Q: What does r²SCAN+rVV10//rev-vdW-DF2 give for the reaction Ru(CH2CHCHCH2)(PhEt)(g) + 13 O2(g) → Ru(s) + 12 CO2(g) + 6 H2(g) + 2 H2O(g) (PhEt: ethylbenzene) (remark: this method missed its lab check, putting depositions too far uphill)?
A: The reaction energy (electronic) is -51.30 eV, the free energy of reaction, ΔG_r, at 200 °C and a partial pressure of 1 bar for each gas is -55.25 eV, the free energy of reaction, ΔG_r, at 300 °C and a partial pressure of 1 bar for each gas is -55.93 eV and the free energy of reaction, ΔG_r, at 400 °C and a partial pressure of 1 bar for each gas is -56.62 eV.

Q: What does r²SCAN+rVV10//rev-vdW-DF2 give for the reaction W((CH3)3CN)2(N(CH3)2)2(g) + 12 HCOOH(g) → W(s) + 24 CO(g) + 27 H2(g) + 2 N2(g) (remark: this method missed its lab check, putting depositions too far uphill)?
A: The reaction energy (electronic) is 39.03 eV, the free energy of reaction, ΔG_r, at 200 °C and a partial pressure of 1 bar for each gas is 6.28 eV, the free energy of reaction, ΔG_r, at 300 °C and a partial pressure of 1 bar for each gas is 0.87 eV and the free energy of reaction, ΔG_r, at 400 °C and a partial pressure of 1 bar for each gas is -4.58 eV.

Q: What does r²SCAN+rVV10//rev-vdW-DF2 give for the reaction of gaseous MoBr4 with 6 Si2Cl6(g) to give solid MoSi2, 4 SiBrCl3(g) and 6 SiCl4(g) (remark: this method missed its lab check, putting depositions too far uphill)?
A: The reaction energy (electronic) is -4.11 eV, the free energy of reaction, ΔG_r, at 200 °C and a partial pressure of 1 bar for each gas is -5.70 eV, the free energy of reaction, ΔG_r, at 300 °C and a partial pressure of 1 bar for each gas is -5.99 eV and the free energy of reaction, ΔG_r, at 400 °C and a partial pressure of 1 bar for each gas is -6.26 eV.

Task: estimate the RPBE//rev-vdW-DF2 result for the reaction Ni(tmeda)Cl2(g) + 6 SiH3Cl(g) → NiSi2(s) + tmeda(g) + 4 SiH2Cl2(g) + 5 H2(g) (tmeda: tetramethylethylenediamine) (remark: this method missed its lab check, putting depositions too far uphill).
Answer: reaction energy (electronic) -2.24 eV, free energy of reaction, ΔG_r, at 200 °C and a partial pressure of 1 bar for each gas -4.09 eV, free energy of reaction, ΔG_r, at 300 °C and a partial pressure of 1 bar for each gas -4.42 eV and free energy of reaction, ΔG_r, at 400 °C and a partial pressure of 1 bar for each gas -4.77 eV

Task: estimate the rev-vdW-DF2 result for the reaction Ni(CH2CHCH2)Cp(g) → Ni(s) + CpH(g) + 1/3 CH3CHCH2(g) + C2H2(g) (remark: this method missed its lab check, putting depositions too far uphill).
Answer: reaction energy (electronic) 1.64 eV, free energy of reaction, ΔG_r, at 200 °C and a partial pressure of 1 bar for each gas 0.51 eV, free energy of reaction, ΔG_r, at 300 °C and a partial pressure of 1 bar for each gas 0.30 eV and free energy of reaction, ΔG_r, at 400 °C and a partial pressure of 1 bar for each gas 0.09 eV

Task: estimate the rev-vdW-DF2 result for the reaction Ir(C2H4)2(acac)(g) + 7 H2O(g) → Ir(s) + 9 CO(g) + 29/2 H2(g) (acac: acetylacetonate) (remark: this method missed its lab check, putting depositions too far uphill).
Answer: reaction energy (electronic) 14.25 eV, free energy of reaction, ΔG_r, at 200 °C and a partial pressure of 1 bar for each gas 1.29 eV, free energy of reaction, ΔG_r, at 300 °C and a partial pressure of 1 bar for each gas -0.75 eV and free energy of reaction, ΔG_r, at 400 °C and a partial pressure of 1 bar for each gas -2.81 eV

Q: What does r²SCAN+rVV10//rev-vdW-DF2 give for the reaction HfCl4(g) + SiCl4(g) + 4 H2(g) → HfSi(s) + 8 HCl(g) (remark: this method missed its lab check, putting depositions too far uphill)?
A: The reaction energy (electronic) is 7.23 eV, the free energy of reaction, ΔG_r, at 200 °C and a partial pressure of 1 bar for each gas is 5.81 eV, the free energy of reaction, ΔG_r, at 300 °C and a partial pressure of 1 bar for each gas is 5.50 eV and the free energy of reaction, ΔG_r, at 400 °C and a partial pressure of 1 bar for each gas is 5.20 eV.

Q: What does r²SCAN+rVV10//rev-vdW-DF2 give for the reaction Sc(acac)3(g) + 1/3 Si3H8(g) → ScSi(s) + 9/4 CH3C(O)CHCCH2(g) + 15/4 CO(g) + 61/12 H2(g) (acac: acetylacetonate) (remark: this method missed its lab check, putting depositions too far uphill)?
A: The reaction energy (electronic) is 15.88 eV, the free energy of reaction, ΔG_r, at 200 °C and a partial pressure of 1 bar for each gas is 7.70 eV, the free energy of reaction, ΔG_r, at 300 °C and a partial pressure of 1 bar for each gas is 6.27 eV and the free energy of reaction, ΔG_r, at 400 °C and a partial pressure of 1 bar for each gas is 4.84 eV.

Task: estimate the r²SCAN+rVV10//rev-vdW-DF2 result for the reaction Co(tmeda)Cl2(g) + 1/2 Si2H6(g) → Co(s) + CH3N(CH3)CHCHN(CH3)CH3(g) + SiCl2(g) + 5/2 H2(g) (tmeda: tetramethylethylenediamine) (remark: this method missed its lab check, putting depositions too far uphill).
Answer: reaction energy (electronic) 2.71 eV, free energy of reaction, ΔG_r, at 200 °C and a partial pressure of 1 bar for each gas 0.38 eV, free energy of reaction, ΔG_r, at 300 °C and a partial pressure of 1 bar for each gas -0.02 eV and free energy of reaction, ΔG_r, at 400 °C and a partial pressure of 1 bar for each gas -0.43 eV

Q: What does r²SCAN+rVV10//rev-vdW-DF2 give for the reaction 3 MoO2Br2(g) + 8 NH3(g) → MoN(s) + 2 MoOBr3(g) + 8 H2(g) + 7/2 N2(g) + 4 H2O(g) (remark: this method missed its lab check, putting depositions too far uphill)?
A: The reaction energy (electronic) is 6.64 eV, the free energy of reaction, ΔG_r, at 200 °C and a partial pressure of 1 bar for each gas is 1.10 eV, the free energy of reaction, ΔG_r, at 300 °C and a partial pressure of 1 bar for each gas is 0.30 eV and the free energy of reaction, ΔG_r, at 400 °C and a partial pressure of 1 bar for each gas is -0.52 eV.

Task: estimate the RPBE//rev-vdW-DF2 result for the reaction Ti(N(CH3)2)3Cp(g) + 1/2 Si2H6(g) → TiSi(s) + 3 CH3NCH2(g) + 5/2 C2H4(g) + 1/2 H2(g) (remark: this method missed its lab check, putting depositions too far uphill).
Answer: reaction energy (electronic) 2.65 eV, free energy of reaction, ΔG_r, at 200 °C and a partial pressure of 1 bar for each gas -0.95 eV, free energy of reaction, ΔG_r, at 300 °C and a partial pressure of 1 bar for each gas -1.64 eV and free energy of reaction, ΔG_r, at 400 °C and a partial pressure of 1 bar for each gas -2.33 eV

Q: What does r²SCAN+rVV10//rev-vdW-DF2 give for the reaction 5/2 HfSi(s) + SiHCl3(g) → 7/4 HfSi2(s) + 3/4 HfCl4(g) + 1/2 H2(g) (remark: this method missed its lab check, putting depositions too far uphill)?
A: The reaction energy (electronic) is -0.71 eV, the free energy of reaction, ΔG_r, at 200 °C and a partial pressure of 1 bar for each gas is -0.92 eV, the free energy of reaction, ΔG_r, at 300 °C and a partial pressure of 1 bar for each gas is -0.95 eV and the free energy of reaction, ΔG_r, at 400 °C and a partial pressure of 1 bar for each gas is -0.99 eV.